Calculated properties

[DFT-PBEsol] (0001)-oriented Sc2Pd2Sn surface [R-3m, no. 166], 14.7 Å film: WF = 2.98 eV
[DFT-PBEsol] ScNb2Rh9 [P4/mmm, no. 123], Rh-site Pt (site 4 of 4), 2.78% Pt: density of states within about 0.4 eV of the Fermi energy = 0.786 states/eV per atom
[mBEEF] SrRhAs [P63/mmc], La substituting for Sr, 1 in 8: density of states within about 0.4 eV of the Fermi energy = 0.731 states/eV per atom
[r²SCAN+rVV10] ScCoTiSi2 [C2/m, no. 12]: average volume per atom = 14.7 Å3/atom
[DFT (LDA)] (11-20)-oriented La2PtAl surface [R3m, no. 160], 13.6 Å film (remark: doubtful: it includes the strain energy of another functional's geometry): surface formation energy = 1.24 J/m2
[MACE-MPA-0 (machine-learned potential)] Ti2MoAl5 [P4/mmm], Hf substituting for Ti (site 2 of 2), 1 in 8: substitution energy E_sub = 0.28 eV
[PBEsol+D3(BJ)] BiBr [P-1, no. 2], Bi-site Sn (site 1 of 4), 1 in 16 (remark: doubtful: it relaxed to a cell whose proportions differ from the given one's by over 8%): total magnetic moment per cell = 0.994 Bohr magnetons, highest spin moment of any atom = 0.282 Bohr magnetons
[DFT-r2SCAN] RbCN5O2 [P1, no. 1], Rb-site Na, 1 in 4: a = 5.177 Å, b-axis lattice constant = 6.383 Å, c-axis length = 8.700 Å, average distance from the impurity site to the 8 nearest atoms = 2.885 Å, volume change per atom = -3.543 %
[EAM (force field)] Ti5Co6Ni [Immm, no. 71] (remark: doubtful: it relaxed to a cell whose proportions differ from the given one's by over 8%): lowest q = 0 optical phonon frequency ν_opt (minus sign if imaginary) = 94.46 cm⁻¹
[DFT-r2SCAN] RbCrCl3 [C2/c], Bi substituting for Cr (site 2 of 2), 1 in 8 (remark: not the ground state; doubtful: two programs disagree under PBEsol): total magnetic moment per cell = 29 Bohr magnetons
[DFT-r2SCAN] BaPdGeSi2 [I4mm], (100) surface, 8.8 Å film: surface formation energy = 0.78 J/m2
[r²SCAN+SOC] BaMgCu2 [R-3m, no. 166]: average volume per atom = 24.8 Å3/atom
[DFT (LDA)] Y4C2Te [P21/m], neutral Y vacancy (14-fold site), 28-atom cell: density of states within about 0.4 eV of the Fermi energy = 0.465 states/eV per atom
[optB88-vdW] (110)-oriented Nb3Au surface [P4/mmm, no. 123], 4.8 Å film (remark: doubtful): density of states within about 0.2 eV of the Fermi energy = 1.114 states/eV per atom
[r²SCAN-L] Sr2CaPd3Sb4 [C222]: density of states within about 0.4 eV of the Fermi energy = 0.434 states/eV per atom
[r²SCAN+SOC] Ta5Ru [P4/mmm, no. 123] (remark: doubtful: it includes the strain energy of another functional's geometry): formation energy = -0.21 eV/atom
[MACE-MPA-0 (machine-learned potential)] TaNbNi [Fddd], (100) surface, 5.0 Å film: surface formation energy = 2.13 J/m2
[DFT-r2SCAN] (100)-oriented BaTiNiAs2 surface [I-4m2, no. 119], 10.0 Å film: highest spin moment of any atom = 0.621 Bohr magnetons
[DFT-PBEsol] CoAl3 [P-3m1], neutral Co vacancy, 36-atom cell: density of states within about 0.4 eV of the Fermi energy = 0.604 states/eV per atom, spin polarization near E_F = -12.81 %, total magnetic moment per cell = 2.939 Bohr magnetons, highest spin moment of any atom = 0.598 Bohr magnetons
[DFT-HSE06] Ag2Cu2Al3 [R3m, no. 160]: density of states within about 0.4 eV of the Fermi energy = 0.223 states/eV per atom
[DFT-r2SCAN] K2PbSnAs2 [P3m1], (11-20) surface, 6.3 Å film: surface formation energy = 0.39 J/m2
[r²SCAN+rVV10] Sr4Zn3SF13 [Pm, no. 6], close pair (remark: doubtful: the reference from which the result counts may be unsound): pair interaction energy E_int (negative values indicate attraction) = -1.144 eV
[DFT (LDA)] ScGe3 [Cmcm], neutral Ge vacancy (site 3 of 3), 32-atom cell: density of states within about 0.4 eV of the Fermi energy = 0.387 states/eV per atom
[DFT-HSE06] (100)-oriented Rh2O3(II)-type Ga2O3 surface, 7.4 Å film: avg. NN distance r_NN = 1.885 Å, extent of the slab's atomic coordinates along the surface normal = 5.767 Å, minimum interatomic distance = 1.844 Å